When Ge substituting for Sb (site 6 of 6) in InAl5Sb6 in Cm (1 in 18) is calculated with r2SCAN, the calculated widest DOS gap near the Fermi level E_F is 1.157 eV and the calculated energy of the lowest unoccupied state relative to the highest occupied state is 0.000 eV.
When Sc5S6 in C2/m is calculated with r2SCAN, the heat of formation is -2.25 eV per atom.
We ran optB88-vdW on the (101) Ti4SiBi2 surface in I4/mcm (6.6 Å slab) (remark: doubtful: it includes the strain energy of another functional's geometry) and found that its γ_surf is 1.56 J m⁻².
We ran HSE06 on the (100) GaIn4Te4Se surface in Imm2 (6.4 Å slab) and found that its calculated energy gap is 0.00 eV.
We ran r2SCAN on substitutional O on the F site in elpasolite TiNaRb2F6 (sublattice concentration 1/24) (remark: doubtful) and found that its spin polarisation near the Fermi level is 61.98 %.
We ran PBEsol on the (101) Al3Pd2Nb surface in P4/mmm (11.3 Å slab) and found that its γ_surf is 1.98 J m⁻².
When Al2Ga2Co3 in R-3m is calculated with SevenNet-0 (machine-learned potential), the Voigt–Reuss–Hill shear modulus is 46.71 GPa, the E_VRH is 127.1 GPa, the elastic modulus C11 is 230.4 GPa, the elastic modulus C12 is 123.3 GPa, the elastic modulus C13 is 101.8 GPa and the elastic modulus C33 is 252.5 GPa.
We ran r2SCAN on the (100) surface of MoCoP in Pnma (11.5 Å film) and found that its average distance from each atom to its closest neighbor is 2.246 Å, its film thickness (nucleus to nucleus) is 11.28 Å and its smallest interatomic separation is 2.137 Å.
We ran M08-HX on Ag2B2TeSe3 in P1 and found that its strong optical absorption onset E_onset at 10 μm⁻¹ is 4.916 eV, its reflectance at 589 nm is 19.59 %, its RI at 589 nm is 2.588, its imaginary refractive index (589 nm) is 0.000, its RI at 193 nm is 3.385 and its imaginary refractive index (193 nm) is 1.823.
When Ga3PtRu2 in Cmmm is calculated with r2SCAN, the mean atomic volume is 13.8 Å^3/atom.
When the (110) Ti6C3N2 surface in C2/m (8.7 Å slab) is calculated with HSE06, the work function Φ is 2.78 eV.
We ran LDA on the (001) Rh2Ta surface in Cmcm (5.8 Å slab) and found that its mean density of states in a window of roughly ±0.2 eV centred on E_F is 0.887 states/eV per atom.